Computed values

With GGA-PBEsol, we obtain for CuSrAsF in P4/nmm, No. 129 an elastic constant C33 of 76.42 GPa, an elastic constant C44 of 40.25 GPa, a Poisson's ratio (Hill average) of 0.296, a longitudinal speed of sound in a polycrystal of 4.358 km/s, a transverse speed of sound in a polycrystal of 2.347 km/s and an elastic Debye temperature of 299.7 K. With r²SCAN, we obtain for MgCN2 in R-3m, No. 166 an elastic constant C33 of 409.3 GPa, an elastic constant C44 of 2.93 GPa and a Poisson's ratio (Hill average) of 0.381. With GGA-PBEsol, we obtain for MoY2O6 in I-42m, No. 121 an elastic constant C33 of 215.9 GPa, an elastic constant C44 of 23.79 GPa, a Poisson's ratio (Hill average) of 0.373, a longitudinal speed of sound in a polycrystal of 6.087 km/s, a transverse speed of sound in a polycrystal of 2.737 km/s and an elastic Debye temperature of 381.4 K. With GGA-PBEsol, we obtain for GaB4P4Sb in I-4 an elastic constant C33 of 250.7 GPa, an elastic constant C44 of 133.8 GPa, a Poisson's ratio (Hill average) of 0.175, a Vickers hardness (empirical estimate) of 16.84 GPa, a longitudinal speed of sound in a polycrystal of 8.184 km/s and a transverse speed of sound in a polycrystal of 5.136 km/s.